OH-terminated α-cristobalite SiO₂(101) with 4.9 single Si-OH groups per nm², band of the bend of OH bonded to Si (mixed with the Si-O stretch of OH bonded to Si; motion of the slab's own bonds; the lower in wavenumber of 2 such; one mode per cell) at the reacting site after the step O-SiMe3* + Sn(NMe2)4 → O-Sn(NMe2)3* + SiMe3(NMe2) (earlier: SiMe3(NMe2) binds at O-H and loses NMe2 as HNMe2), cell area 1.6 nm² | r2SCAN+rVV10 (remark: such values missed their lab check in r2SCAN+rVV10; the product may have lower forms) | harmonic frequency ω 976 cm^-1